DFT results

Compound; Space group; Method; Result
MoIr₅; Cmmm, No. 65; r2SCAN meta-GGA; "plasma frequency 6.03 eV; rms Fermi velocity 5.49 ×10⁵ m/s; resistivity times mean free path 8.15 ×10⁻¹⁶ Ω m²; lowest plasma frequency 4.85 eV; highest plasma frequency 6.99 eV; resistivity times mean free path along best axis 6.41 ×10⁻¹⁶ Ω m²"
La₂Cu₄Ge₃As; P4mm, No. 99; r2SCAN meta-GGA; "plasma frequency 3.11 eV; rms Fermi velocity 6.83 ×10⁵ m/s; resistivity times mean free path 37.6 ×10⁻¹⁶ Ω m²; lowest plasma frequency 1.91 eV; highest plasma frequency 3.57 eV; resistivity times mean free path along best axis 30.0 ×10⁻¹⁶ Ω m²"
CaY₂Cu₃; P4/mmm, No. 123; r2SCAN meta-GGA; "plasma frequency 4.87 eV; rms Fermi velocity 5.64 ×10⁵ m/s; resistivity times mean free path 12.5 ×10⁻¹⁶ Ω m²; lowest plasma frequency 4.07 eV; highest plasma frequency 5.23 eV; resistivity times mean free path along best axis 11.0 ×10⁻¹⁶ Ω m²"
In₄GaBi₃; C2/m, No. 12; r²SCAN+rVV10; "plasma frequency 6.52 eV; rms Fermi velocity 10.2 ×10⁵ m/s; resistivity times mean free path 12.8 ×10⁻¹⁶ Ω m²; lowest plasma frequency 5.18 eV; highest plasma frequency 7.47 eV; resistivity times mean free path along best axis 10.2 ×10⁻¹⁶ Ω m²"
Sr₄Ag₃In; Pmm2, No. 25; r2SCAN meta-GGA; "plasma frequency 3.06 eV; rms Fermi velocity 4.06 ×10⁵ m/s; resistivity times mean free path 24.4 ×10⁻¹⁶ Ω m²; lowest plasma frequency 2.46 eV; highest plasma frequency 3.53 eV; resistivity times mean free path along best axis 19.5 ×10⁻¹⁶ Ω m²"
FeNi5Al6; Cmmm; r2SCAN meta-GGA; "plasma frequency 5.71 eV; rms Fermi velocity 6.39 ×10⁵ m/s; resistivity times mean free path 10.0 ×10⁻¹⁶ Ω m²; lowest plasma frequency 5.53 eV; highest plasma frequency 5.95 eV; resistivity times mean free path along best axis 9.28 ×10⁻¹⁶ Ω m²"
IrPd2Zn8; Immm; r2SCAN meta-GGA; "plasma frequency 5.45 eV; rms Fermi velocity 7.36 ×10⁵ m/s; resistivity times mean free path 13.1 ×10⁻¹⁶ Ω m²; lowest plasma frequency 4.49 eV; highest plasma frequency 6.14 eV; resistivity times mean free path along best axis 11.1 ×10⁻¹⁶ Ω m²"
Ag₂CuInSe₄; I-42m, No. 121; r2SCAN meta-GGA; "plasma frequency 2.19 eV; rms Fermi velocity 2.76 ×10⁵ m/s; resistivity times mean free path 31.8 ×10⁻¹⁶ Ω m²; lowest plasma frequency 0.80 eV; highest plasma frequency 2.63 eV; resistivity times mean free path along best axis 22.4 ×10⁻¹⁶ Ω m²"
Fe₅Pd₆Pt; Immm, No. 71; r2SCAN meta-GGA; "plasma frequency 5.03 eV; rms Fermi velocity 4.79 ×10⁵ m/s; resistivity times mean free path 12.9 ×10⁻¹⁶ Ω m²; lowest plasma frequency 4.92 eV; highest plasma frequency 5.15 eV; resistivity times mean free path along best axis 10.7 ×10⁻¹⁶ Ω m²"
La₂Pt₂GeAs; P-6m2, No. 187; r2SCAN meta-GGA; "plasma frequency 3.21 eV; rms Fermi velocity 4.28 ×10⁵ m/s; resistivity times mean free path 22.5 ×10⁻¹⁶ Ω m²; lowest plasma frequency 2.00 eV; highest plasma frequency 3.67 eV; resistivity times mean free path along best axis 19.3 ×10⁻¹⁶ Ω m²"
Nb₈Sn₂Ge; C2/m, No. 12; r2SCAN meta-GGA; "plasma frequency 2.71 eV; rms Fermi velocity 2.82 ×10⁵ m/s; resistivity times mean free path 19.9 ×10⁻¹⁶ Ω m²; lowest plasma frequency 2.07 eV; highest plasma frequency 3.01 eV; resistivity times mean free path along best axis 16.4 ×10⁻¹⁶ Ω m²"
Nb₆RhPt; Pm-3, No. 200; r2SCAN meta-GGA; "plasma frequency 2.67 eV; rms Fermi velocity 2.28 ×10⁵ m/s; resistivity times mean free path 17.9 ×10⁻¹⁶ Ω m²"